Calculated properties

## InP in F-43m, under equibiaxial tensile strain in the (111) plane, relaxed along the normal
r²SCAN results
εzz at εxx = εyy = 12%: -5.5 %
εzz at εxx = εyy = 14%: -6.2 %
εzz at εxx = εyy = 16%: -6.9 %
εzz at εxx = εyy = 18%: -7.5 %
εzz at εxx = εyy = 20%: -8.2 %
εzz at εxx = εyy = 22%: -8.8 %

## Mo in Im-3m, step along [1-11] on the (110) surface, unreconstructed, one layer high
PBEsol results
remark: not checked against measurements; not resolved from the numerical error
step interaction parameter A (E_int/L = A/w² for step length L and terrace width w): -21 meV Å

## SiH(NMe2)3 adsorbed on bare Ti(0001), coverage 0.84 per nm², reacted: split into SiC6H17N3 (on Ti) and 2 × H (on Ti), 1 Si-H and 1 C-H bonds opened
rev-vdW-DF2 results
remark: the same calculation in r2SCAN+rVV10 missed its lab check; the program warned about an electronic state; other products may be lower
energy change on reactive adsorption of the gas-phase molecule (negative if exothermic): -4.61 eV

## NiSi2(111)/3C-SiC(111) coincidence interface (Si/Si termination) containing interstitial H, 1 solute per 1.13 nm², 9:13 surface unit cell match, twist angle 13.9°, SiC strain 2.9% and 2.9%
r²SCAN results
remark: this method missed its lab check; an idealized interface, with no sites tried inside the SiC; the conductor would break within itself first; includes a transfer of charge that parted faces wouldn't have
effect of solute on work of separation, per solute atom, Rice-Wang (positive = cohesion-enhancing, negative = embrittling), SiC-side fracture surface carrying the solute: -1.90 eV
shift in the work of separation per unit interface area due to segregation, for cleavage leaving the solute on SiC: -0.27 J/m2

## Al on W's site in amorphous Ru46W28N26, mean over sites
RPBE on r2SCAN geometries results
remark: not checked against measurements; a learned potential made the glass; only 2 sites gave a value
substitutional defect formation energy (bulk Al and bulk W reservoirs): -0.44 eV

## fluorinated anatase TiO2(101), with 10.3 F per nm², ligand transfer F* + Si(CH3)4 → CH3* + SiF(CH3)3, which hands CH3 to a top Ti atom (originally bonded to 4 O and 2 F), 1.16 nm² supercell
r2SCAN+rVV10 results
length of the C–Ti bond formed in the reaction, in the product geometry: 2.05 Å

## amorphous InGaZnO4 film surface with an areal OH density of 6.9/nm², tricarbonyl(trimethylenemethane)ruthenium adsorbed, surface cell area 1.16 nm²
r2SCAN+rVV10 results
remark: not checked against measurements; one patch of a glass that a learned potential made; the slab has a lower form
energy of molecular adsorption, with negative values meaning bound: -0.82 eV

## the gas-phase reaction CH3CH(CH3)OH → CH3CHCH2 + H2O
transition-state theory on r2SCAN-D4//PBE0-D3(BJ) with Lindemann falloff results
remark: the same calculation in ωB97M-V missed its lab check on main-group rates
log10 k(T, p) in s⁻¹ for T = 300 °C, p = 100 Pa, bath gas N2: -9.2

## Ti-site-substituted BaTiO3 in the perovskite structure (2 Zr per 8 f.u.), one quasi-random cell, stress-free, space group Cm, pseudocubic axes a ≤ b ≤ c, single domain at 0 K and fixed strain
PBEsol results
remark: the same calculation in r2SCAN+rVV10 missed its lab check; the cell is polar, so this may be a frozen ferroelectric's response
lowest principal value of the static dielectric constant κ: 26.8
middle principal value of the diagonalised static permittivity tensor: 50.6
static dielectric constant κ along the highest-permittivity principal axis: 55.6

## In-Ga-Zn oxide (amorphous, 3:1:1 metal atomic ratio), O atom (bonded to 1 In, 1 Ga and 1 Zn; 3.30 Å from the defect) at an O vacancy (charge 0; the missing O was bonded to 2 In and 2 Zn; nearest metals In at 1.8 Å, Zn at 2.0 Å, Zn at 2.1 Å, In at 2.4 Å and Zn at 3.2 Å)
r²SCAN results
remark: not checked against measurements; a learned potential made the glass; with the core hole its sign may differ
initial-state oxygen 1s core-electron binding energy minus its mean value in the film without defects: 0.01 eV
initial-state oxygen 1s core-electron binding energy minus that of the same atom without the defect: -0.22 eV

## bixbyite In2O3, point defect Fe(In), charge 0, spin 5/2, on the In site with 6 O at a mean 2.19 Å, about C2 symmetry, nucleus: In with 6 O at 2.13 to 2.24 Å, 3.83 Å from the atom with the most spin, mean of 2 alike
PBEsol on HSE06 geometries results
Voronoi atomic spin population ρ: 0.006 electrons

## the gas-phase dissociative electron attachment e⁻ + IrF2Cl → IrFCl + F⁻
r2SCAN-D4//ωB97X-D3(BJ) results
remark: not checked against measurements
thermodynamic threshold energy at 0 K: 0.26 eV

## zinc-blende SiC, point defect F(C), 3C polytype, charge +2, spin 1/2, about C3v symmetry, nucleus: Si with 3 C at 1.81 to 1.82 Å, with the most spin, mean of 3 alike
HSE06 results
remark: probably depends on the cell's size
Voronoi atomic spin population ρ: 0.092 electrons
Ns↑ − Ns↓ in the atom's PAW sphere: 0.004 electrons
local p-channel spin population (PAW-sphere projection): 0.042 electrons

## gaseous SiHFBr, name: bromofluorosilyl radical
binary-encounter-Bethe (BEB) theory on Hartree-Fock orbitals with an ωB97M-V threshold results
remark: not checked against measurements
total electron-impact ionization cross section at the peak: 7.87 Å²
position of the maximum in the electron ionisation cross-section: 70 eV

## In-Ga-Zn oxide (amorphous, 3:1:2 metal atomic ratio), In atom (neighbours O at 2.03, 2.10, 2.11 and 2.13 Å; nearest metal Zn at 2.99 Å; 2.29 Å from the defect) at an O vacancy (charge +1; the missing O was bonded to 3 In; nearest metals In at 2.1 Å, In at 2.3 Å, In at 3.0 Å, Zn at 3.4 Å and Zn at 3.4 Å)
LAK on r2SCAN geometries results
remark: a learned potential made the glass; it may ionize in a larger cell; this form is never the stable one in HSE06
Ns↑ − Ns↓ in the atom's PAW sphere: 0.013 electrons
l = 1 projected spin population in the atom's PAW augmentation sphere: 0.005 electrons
atomic d spin population ρd within the PAW radius: 0.005 electrons

## elementary step AlClI3* → AlClI2* + I* at the Al/Co-terminated (110) surface of CoAl
harmonic transition-state theory on r2SCAN+rVV10//rev-vdW-DF2 results
remark: the same calculation in rev-vdW-DF2 missed its lab check on barriers; the saddle is mainly another motion than the bond's breaking; the slab's lower magnetic state isn't used
log10 of the forward rate constant in s⁻¹ at 200 °C: 11.7
log10 of the forward rate constant in s⁻¹ at 300 °C: 11.8
log10 of the forward rate constant in s⁻¹ at 400 °C: 11.9

## gas-phase dissociative ionization e⁻ + SnMe2Et → SnMeEt + CH3⁺ + 2 e⁻
B2GP-PLYP-D3(BJ)//ωB97X-D3(BJ) results
remark: not checked against measurements
thermodynamic threshold energy at 0 K: 11.36 eV

## the gas-phase dissociation IrCp(PMe3) → Ir(PMe3) + Cp
PBE0-D3(BJ)//ωB97X-D3(BJ) results
remark: not checked against measurements
bond dissociation energy at 0 K: 3.18 eV

## CuAu-type GaInAs2, point defect V(In), ordered phase of the alloy, minimum-energy defect configuration at each q
DD-r2SCAN results
remark: not checked against measurements
V_rel (q = -1, EF = VBM): -26.2 Å3
V_rel (q = -1, EF = CBM): -42.1 Å3
linear strain dependence of the formation energy under in-plane biaxial tension on (001), defect charge -1, Fermi level pinned at the valence band edge: 256 meV/%
dE_f/dε under uniaxial stress ∥ [100] (tetragonal setting, tensile ε > 0, charge state -1, EF = E_VBM): 126 meV/%

## the reaction Mo(N(CH3)2)* → Mo(CH3NCH2)* + H* on hexagonal MoSi2(10-11)
non-spin-polarized r2SCAN+rVV10//rev-vdW-DF2 in VASP results
remark: the same calculation in rev-vdW-DF2 missed its lab check; these minima needn't be the lowest
forward energy barrier measured from the nearest reactant-side minimum along the reaction path: 0.596 eV
reverse reaction barrier, Eb,rev, from the minimum reached by downhill relaxation from the TS to the product side: 0.253 eV

## gaseous CuCp(N2), name: (cyclopentadienyl)(dinitrogen)copper
binary-encounter-Bethe (BEB) theory on Hartree-Fock orbitals with an ωB97M-V threshold results
remark: not checked against measurements; Hartree-Fock's electronic state may differ from DFT's
electron-impact ionization rate constant (Maxwellian EEDF, Te = 2 eV): 9.3e-16 m³/s
electron-impact ionization rate constant (Maxwellian EEDF, Te = 3 eV): 4.9e-15 m³/s
electron-impact ionization rate constant (Maxwellian EEDF, Te = 5 eV): 2.4e-14 m³/s
electron-impact ionization rate constant (Maxwellian EEDF, Te = 10 eV): 1.1e-13 m³/s

## Cl atom loss from gas-phase MnO2Cl⁻ to give MnO2⁻
ωB97M-V//ωB97X-D3(BJ) results
remark: not checked against measurements; unsure, as CCSD(T) disagrees; the double hybrid and the other functionals disagree; a ground state's spin is unsure
D(0 K): 4.20 eV

## Ru4 cluster on Cu(111), putative global minimum, unreacted with the surface
RPBE results
remark: the same calculation in r2SCAN+rVV10 missed its lab check; its magnetic state differs between methods
island binding energy per atom with respect to well-separated adatoms (> 0 if bound): 1.48 eV
energy required to detach a single atom from the cluster onto the bare surface as an isolated adatom: 2.41 eV
energy per atom relative to the bulk metal: 1.76 eV
average energy per atom needed to remove all atoms of the cluster from the surface to vacuum as free atoms: 4.21 eV
splitting energy into 2-atom + 2-atom adsorbed clusters: 2.59 eV

## NH2 on amorphous Al2O3 bearing 7.2 nm⁻² F, non-dissociative adsorption, θ = 0.90 nm⁻²
HSE06-D3//r2SCAN+rVV10 results
remark: not checked against measurements; one small patch, and a learned potential made the glass; the surface is metastable, as it has a lower form
electronic adsorption energy ΔE_ads, exothermic negative: -1.42 eV